DFT-PBEsol run on Si2CGe(1 0 0) surface (P-4m2), 8.7 Å film finished: mean density of states in a window of roughly ±0.2 eV centred on EF = 0.202 states/eV per atom
DFT-PBEsol run on TiRuAgAl (F-43m), (110) surface, 8.9 Å film finished: mean density of states in a window of roughly ±0.2 eV centred on EF = 0.845 states/eV per atom
rSCAN run on TaGe2, (0001) thin film, about 9 Å thick, with As for the outermost Ge finished: mean density of states in a window of roughly ±0.2 eV centred on EF = 0.388 states/eV per atom
DFT-PBE run on PtTe2 (P-3m1) finished: mean density of states in a window of roughly ±0.2 eV centred on EF = 0.379 states/eV per atom
DFT-PBE run on ordered W0.5Mo0.5N(1 0 0) surface (Imm2), 7.2 Å film finished: mean density of states in a window of roughly ±0.2 eV centred on EF = 0.646 states/eV per atom
DFT-PBE run on B20 PtAl(0 0 1) surface, 7.4 Å film finished: mean density of states in a window of roughly ±0.2 eV centred on EF = 0.323 states/eV per atom
DFT-PBEsol run on NiGe, (001) film, about 9 Å thick, with Si for the outermost Ge finished: mean density of states in a window of roughly ±0.2 eV centred on EF = 0.449 states/eV per atom
DFT-PBEsol run on 1T-TiSe2 (P-3m1), sheet, 1 layer finished: mean density of states in a window of roughly ±0.2 eV centred on EF = 0.315 states/eV per atom
DFT-PBEsol run on vacancy-ordered double perovskite Rb2WCl6(1 1 1) surface, 11.4 Å film finished: mean density of states in a window of roughly ±0.2 eV centred on EF = 1.235 states/eV per atom
DFT-PBE run on NbMnN (I41md), (110) surface, 4.5 Å film finished: mean density of states in a window of roughly ±0.2 eV centred on EF = 0.687 states/eV per atom, spin polarisation in the vicinity of the Fermi level = -32.74 %
DFT (LDA) run on FeSe(10-10) surface (P6_3/mmc), 12.9 Å film finished: mean density of states in a window of roughly ±0.2 eV centred on EF = 1.176 states/eV per atom, spin polarisation in the vicinity of the Fermi level = -39.18 %, maximum local spin moment = 2.014 μB
DFT-PBEsol run on FeB-type TiSi (Pnma), (100) surface, 9.7 Å film finished: mean density of states in a window of roughly ±0.2 eV centred on EF = 0.545 states/eV per atom
DFT-PBE run on hcp Y(10-10) surface, 12.5 Å film finished: mean density of states in a window of roughly ±0.2 eV centred on EF = 1.841 states/eV per atom
DFT (LDA) run on YSb, (001) film, about 9 Å thick, with Sc for the outermost Y (remark: doubtful) finished: mean density of states in a window of roughly ±0.2 eV centred on EF = 0.161 states/eV per atom
DFT-PBE run on CuAl3(1 1 0) surface (P4/mmm), 7.9 Å film (remark: doubtful: the k-mesh, or the interpolation on it, may be too coarse) finished: mean density of states in a window of roughly ±0.2 eV centred on EF = 0.424 states/eV per atom
DFT-r2SCAN run on AgCuIn4(1 0 0) surface (I422), 10.2 Å film finished: mean density of states in a window of roughly ±0.2 eV centred on EF = 0.415 states/eV per atom
DFT-PBEsol run on Au2Al, (001) thin film, about 9 Å thick, with Hg for the outermost Au finished: mean density of states in a window of roughly ±0.2 eV centred on EF = 0.384 states/eV per atom
DFT-PBE run on NaCl-type InTe(0 0 1) surface, 18.9 Å film finished: mean density of states in a window of roughly ±0.2 eV centred on EF = 0.470 states/eV per atom
DFT-PBEsol run on HfZr2N3(0 0 1) surface (Immm), 9.6 Å film finished: mean density of states in a window of roughly ±0.2 eV centred on EF = 0.375 states/eV per atom
PBEsol+D3(BJ) run on In3AsSb2(11-20) surface (P-3m1), 8.2 Å film (remark: doubtful) finished: mean density of states in a window of roughly ±0.2 eV centred on EF = 0.389 states/eV per atom
AM05 run on ScCu2N2Cl (P-6m2), (11-20) surface, 9.5 Å film finished: mean density of states in a window of roughly ±0.2 eV centred on EF = 0.721 states/eV per atom
DFT-r2SCAN run on body-centered cubic Li(1 1 0) surface, 14.6 Å film finished: mean density of states in a window of roughly ±0.2 eV centred on EF = 0.462 states/eV per atom
optB88-vdW run on Fe2PtNi(1 1 0) surface (Pmmm), 4.2 Å film finished: mean density of states in a window of roughly ±0.2 eV centred on EF = 1.101 states/eV per atom, spin polarisation in the vicinity of the Fermi level = -63.23 %, maximum local spin moment = 3.035 μB
DFT (LDA) run on nisbite (NiSb2), (0 1 0) slab, 12.7 Å film finished: mean density of states in a window of roughly ±0.2 eV centred on EF = 0.527 states/eV per atom
AM05 run on TaN (P-62m), (10-10) surface, 16.5 Å film finished: mean density of states in a window of roughly ±0.2 eV centred on EF = 0.237 states/eV per atom
DFT-PBEsol run on WGeSi (C2/m) finished: mean density of states in a window of roughly ±0.2 eV centred on EF = 0.165 states/eV per atom
DFT-PBEsol run on Mn2NiAu (P4/mmm) finished: mean density of states in a window of roughly ±0.2 eV centred on EF = 0.708 states/eV per atom, Fermi-surface average of vF = 4.351 10⁵ m/s, spin polarisation in the vicinity of the Fermi level = -50.10 %, maximum local spin moment = 3.592 μB
PBE+D3(BJ) run on ordered W0.25Mo0.75Se0.25Te1.75 (Pm), isolated sheet, 2 layers finished: mean density of states in a window of roughly ±0.2 eV centred on EF = 0.312 states/eV per atom
DFT-r2SCAN run on LaAu (Cmcm), (010) surface, 11.4 Å film finished: mean density of states in a window of roughly ±0.2 eV centred on EF = 0.904 states/eV per atom
DFT-PBEsol run on PbFCl-type SmOCl finished: mean density of states in a window of roughly ±0.2 eV centred on EF = 2.390 states/eV per atom, spin polarisation in the vicinity of the Fermi level = 100 %, maximum local spin moment = 4.971 μB
PW91 run on CrZrN2 (P4/mmm) finished: mean density of states in a window of roughly ±0.2 eV centred on EF = 0.347 states/eV per atom, Fermi-surface average of vF = 5.858 10⁵ m/s, spin polarisation in the vicinity of the Fermi level = 13.79 %, maximum local spin moment = 2.521 μB
DFT-PBEsol run on TaC, (11-20) film, about 11 Å thick, with Si for the outermost C finished: mean density of states in a window of roughly ±0.2 eV centred on EF = 0.775 states/eV per atom